DFT results

Q: What does HSE06+D3 give for C₇H₃F₂N [P2₁/m] (P = 3 GPa)?
A: The distance from H to its farthest first-shell neighbor is 1.078 Å and the change in cell volume is -15.30 %.

Q: What does rev-vdW-DF2 give for SeZn [P3̄m1]?
A: The incompressibility is 29 GPa.
In experiments on SeZn (zincblende, F-43m), the bulk modulus is 62.4 GPa.

Q: What does r2SCAN+rVV10 give for Se₄SnW [C2/m]?
A: The formation energy per atom is -0.33 eV atom⁻¹.

Q: What does DFT (PBEsol) give for Cd₄Cs₂KP₄Rb [C2/m] (+2% biaxial strain parallel to (010))?
A: The elastic strain energy is 4.196 meV atom⁻¹ and the mean in-plane stress σ∥ (positive = tensile) is 1.194 GPa.